{"formula": "rhombohedral Al7N2P2Sb3", "sg": "R3m", "xc": "PET-OMat-S (machine-learned potential)", "remark": "without LO-TO splitting", "highest zone-center phonon [cm-1]": 677}
{"formula": "monoclinic HfV2SnS8", "sg": "P2/m", "case": "opposite spins on successive (001) layers", "xc": "rev-vdW-DF2", "density of states within about 0.4 eV of the Fermi level [states/eV per atom]": 0.553, "spin polarisation near the Fermi level [%]": 5.55, "largest spin moment on one atom [μB]": 1.017}